Computed values

AlAgCu in I4mm, tetragonal
functional: DFT (r2SCAN)
electron occupation of the 3d subshell per copper atom: 9.8
Cu 3d-band center vs. EF (occupied states): -3.59 eV
electron occupation of the 4d subshell per silver atom: 9.8
Ag 4d-band center vs. EF (occupied states): -5.91 eV
electron occupation of the 3p subshell per aluminum atom: 2.7
Al 3p-band center vs. EF (occupied states): -4.19 eV

C₁₆H₁₁F₃N₂O₃ in P-1, triclinic
functional: r2SCAN+rVV10
electron occupation of the 2p subshell per nitrogen atom: 2.8
VBM-referenced center of mass of the occupied N 2p partial DOS: -6.06 eV
electron occupation of the 2p subshell per fluorine atom: 5.2
VBM-referenced center of mass of the occupied F 2p partial DOS: -6.35 eV

PdCuSe₄ in C2/m, monoclinic
functional: DFT (r2SCAN)
electron occupation of the 3d subshell per copper atom: 9.5
Cu 3d-band center vs. EF (occupied states): -3.26 eV
electron occupation of the 4d subshell per palladium atom: 8.8
Pd 4d-band center vs. EF (occupied states): -3.93 eV
electron occupation of the 4p subshell per selenium atom: 4.3
Se 4p-band center vs. EF (occupied states): -3.53 eV

Pa₂O₄S in R-3m, rhombohedral
functional: DFT (r2SCAN)
electron occupation of the 6d subshell per protactinium atom: 1.7
VBM-referenced center of mass of the occupied Pa 6d partial DOS: -4.70 eV
electron occupation of the 5f subshell per protactinium atom: 1.4
VBM-referenced center of mass of the occupied Pa 5f partial DOS: -3.17 eV
electron occupation of the 2p subshell per oxygen atom: 4.5
VBM-referenced center of mass of the occupied O 2p partial DOS: -3.81 eV